At the DFT-LDA level, RuPtAl2 (P4/mmm) shows a D(E) averaged from about 0.2 eV below to about 0.2 eV above EF of 0.174 states/eV per atom and a Fermi-surface average of vF of 7.565 10⁵ m/s. At the DFT (PBEsol) level, Ba2PtCu (R3m) shows a D(E) averaged from about 0.2 eV below to about 0.2 eV above EF of 0.908 states/eV per atom, a Fermi-surface average of vF of 3.036 10⁵ m/s, a Voigt–Reuss–Hill shear modulus of 7.41 GPa, a Young's modulus (Voigt–Reuss–Hill average) of 19.77 GPa, an elastic constant C11 of 54.72 GPa and an elastic constant C12 of 25.63 GPa. At the DFT (PBEsol) level, InGa2 (I4/mmm) (remark: doubtful: the k-mesh, or the interpolation on it, may be too coarse) shows a D(E) averaged from about 0.2 eV below to about 0.2 eV above EF of 0.373 states/eV per atom and a Fermi-surface average of vF of 11.91 10⁵ m/s. At the DFT (PBEsol) level, Au2CuIn4 (R-3m) (on the lattice of Au2CuSn4) shows a D(E) averaged from about 0.2 eV below to about 0.2 eV above EF of 0.390 states/eV per atom.